Calculated properties

DFT-r2SCAN run on Co₂IrPtNi₄Si₈ [Pm] finished: theoretical band gap Eg = 0.00 eV
optB88-vdW run on (001)-oriented orthorhombic Ca₂Sn surface, 14.4 Å thin film finished: WF = 3.26 eV